formula & symmetry & system & method & remark & result & measured \\
\hline
CuMnS2 & #166 & on the lattice of MnPdS2 & DFT-r2SCAN & doubtful: it relaxed to a cell whose proportions differ from the given one's by over 8% & N(E) within ~0.2 eV of E_F 0.364 states/eV per atom; average electron speed at the Fermi level 2.845 10⁵ m/s; spin polarization ratio near the Fermi energy 99.30 %; largest on-site spin moment 3.861 μB & - \\
cubic perovskite MnLaO3 & - & - & WC & - & N(E) within ~0.2 eV of E_F 0.227 states/eV per atom; spin polarization ratio near the Fermi energy -26.86 %; largest on-site spin moment 3.167 μB & MnLaO3 (Pnma): ordered moment = 3.7 μB (for Mn) \\
Ni2Mn3Cr & #38 & at 8 GPa & DFT-r2SCAN & - & N(E) within ~0.2 eV of E_F 1.205 states/eV per atom & - \\
AgKCl3 & #167 & - & DFT-PBEsol & - & N(E) within ~0.2 eV of E_F 0.254 states/eV per atom & - \\